Crystal	Space group	Case	Theory	Result
Hf3MgN4	I4/mmm	-	DFT-r2SCAN	density 11.34 g/cm³; energy above competing phases 15 meV/atom; cohesive energy 6.81 eV/atom; states at Fermi level 0.20 per eV per atom
lead zinc niobate (Pb3ZnNb2O9)	Cm	gap: HSE06, wavelength: 589, thickness: 500	DFT-r2SCAN	calculated Kane energy of the transition across the least direct gap 0.02 eV
CoMn3	Cmcm	-	DFT-r2SCAN	net moment 1.12 μB per atom
Al5MgO8	F-43m	-	r2SCAN, for the best-conducting or the mean polarisation	photon energy at which transitions between bands give an ε2 of 1 for the best-conducting or the mean polarisation 0.79 eV; energy of the lowest plasmon for the best-conducting or the mean polarisation 1.83 eV
TiLi11As5	Cm	-	DFT-HSE06	calculated band gap 1.10 eV
In4CdSb4Se	R3m	-	r2SCAN+rVV10 with the gap of HSE06, with independent particles	film's extinction coefficient k at 193 nm 2.22; film's refractive index n at 193 nm 1.04
WCrFeO6	P42nm	-	r2SCAN+U	net moment 0.22 μB per atom
FeB-type titanium monosilicide	Pnma	start: r²SCAN	G0W0@r2SCAN	quasiparticle weight Z at the Fermi level by G0W0 from r2SCAN 0.67; narrowing of the bands at the Fermi level by G0W0 from r2SCAN 0.00 %; occupied bandwidth by G0W0 from r2SCAN 6.16 eV
InCdSbTe	R3m	temperature: 300, mass of: Cd, mass: 300.0	Boltzmann equation in r2SCAN+rVV10, with Cd's mass set to 300	mean lattice thermal conductivity at 300 K by the Boltzmann equation in r2SCAN, with one element's mass changed 4.19 W/(m K); lattice thermal conductivity in its best direction at 300 K by the Boltzmann equation in r2SCAN, with one element's mass changed 4.61 W/(m K); lattice thermal conductivity in its worst direction at 300 K by the Boltzmann equation in r2SCAN, with one element's mass changed 3.36 W/(m K); ratio of the best direction's lattice thermal conductivity to the worst's at 300 K by the Boltzmann equation in r2SCAN, with one element's mass changed 1.37; mean lattice thermal conductivity with one isotope of each element at 300 K by the Boltzmann equation in r2SCAN, with one element's mass changed 4.26 W/(m K); mean width of the phonons, as a share of their frequency, at 300 K by the Boltzmann equation in r2SCAN, with one element's mass changed 1.50 %
CrCa3S5	P63/mcm	-	DFT-r2SCAN	energy of formation -1.77 eV per atom
O3-ScNaO2	-	temperature: 300	Boltzmann equation in the hybrid HSE06	mean lattice thermal conductivity at 300 K by the Boltzmann equation in HSE06 12.25 W/(m K); lattice thermal conductivity in its worst direction at 300 K by the Boltzmann equation in HSE06 6.59 W/(m K); ratio of the best direction's lattice thermal conductivity to the worst's at 300 K by the Boltzmann equation in HSE06 2.29; mean width of the phonons, as a share of their frequency, at 300 K by the Boltzmann equation in HSE06 1.71 %; share of the lattice thermal conductivity that is tunnelling between modes at 300 K by the Boltzmann equation in HSE06 1.85 %
AsN9	P21/c	-	DFT-HSE06	energy of formation 0.76 eV per atom
CdZn4Te5	I-4	(120) surface	r2SCAN+rVV10	ionization potential 5.42 eV
perovskite RhScO3	-	-	DD-r2SCANH with spin-orbit coupling	calculated band gap 2.62 eV
Hf3N	R-3c	-	DFT-r2SCAN	spin polarisation of the current, negative for the minority spin 0.00 %; lowest plasma frequency of any direction 2.57 eV; highest plasma frequency of any direction 3.66 eV; resistivity times mean free path 17.6 10⁻¹⁶ Ω m²; resistivity times mean free path, along the best axis 12.5 10⁻¹⁶ Ω m²; resistivity times mean free path, along the worst axis 22.0 10⁻¹⁶ Ω m²
Al5Pt	I4/mcm	-	Eliashberg theory (on r2SCAN's linear response, with PBEsol's spin-orbit correction)	Sommerfeld coefficient γ in r2SCAN, with any correction for spin-orbit coupling 3.17 mJ/(mol K²); superconducting temperature by anisotropic Eliashberg theory in r2SCAN, with any correction for spin-orbit coupling 0.0 K; electron-phonon coupling λ 0.28; superconducting temperature by isotropic Eliashberg theory 0.0 K; product of λ and the phonons' mean square energy in r2SCAN, with any correction for spin-orbit coupling 209 meV²; logarithmic mean energy of the phonons that couple in r2SCAN, with any correction for spin-orbit coupling 21.8 meV